Simulation summary

Formula, Space group, System, Theory, E_strain [meV per atom], Average of the two in-plane principal stresses (tension taken as positive) [GPa]
monoclinic As₂Sb₂SeTe₅, "Pm, monoclinic", -0.5% biaxial strain in the (001) plane, SevenNet-0+D3(BJ) (machine-learned potential), 0.203, -0.230